Simulation summary

a free-standing (010) film of 5 cation layers cut from polar orthorhombic (Pca21) HfO2 (polar axis c, bare) was studied in one-shot HSE06 on r2SCAN+rVV10 orbitals and geometries (remark: not checked against measurements; it may have no barrier to the lower form; only metastable; the k-mesh can miss a band edge), where its ionisation potential referenced to the higher of the two faces' vacuum levels equals 8.18 eV, its ionization potential (IP) at the face with the lower vacuum level equals 8.12 eV, its χ (face with higher E_vac) equals 2.92 eV, its lower-vacuum-level-side electron affinity equals 2.85 eV and its theoretical E_g (counting any surface states) equals 5.26 eV. an unsupported 8-cation-layer ZrO2 (112) slab cleaved from the tetragonal P42/nmc phase (indexed with a = 3.6 Å, b = 3.6 Å, c = 5.2 Å, coverage of 1 HCl per 37 Å² on each surface) was studied in r2SCAN+rVV10 (remark: not checked against measurements; it may have no barrier to the lower form; sensitive to the arrangement of H; only metastable; the k-mesh can miss a band edge), where its ionisation potential referenced to the higher of the two faces' vacuum levels equals 8.34 eV, its ionization potential (IP) at the face with the lower vacuum level equals 8.10 eV, its χ (face with higher E_vac) equals 4.02 eV, its lower-vacuum-level-side electron affinity equals 3.78 eV and its theoretical E_g (counting any surface states) equals 4.32 eV.